DFT results

4H-SiC (P63mc), interstitial Pd
functional: HSE06
remark: further charges may be stable
(+1/+2) double donor level above the valence band: 0.26 eV
(+1/+2) double donor level below the conduction band: 2.88 eV
(0/+1) donor level above the valence band: 0.94 eV
(0/+1) donor level below the conduction band: 2.21 eV

BiBrO₂Sr (No. 63), point defect Hᵢ
functional: HSE06
remark: further charges may be stable
(−1/+1) transition level above the valence band: 3.19 eV
(−1/+1) transition level below the conduction band: 1.06 eV